DFT results

HISS run on an O vacancy with added F near the interface of amorphous Al2O3 on bixbyite In2O3(001), 0.1 Å into the amorphous Al2O3 from interface 1 (remark: one site in one model; shallow levels aren't counted) finished: stable charge state across the band gap of bixbyite In₂O₃ = 1 e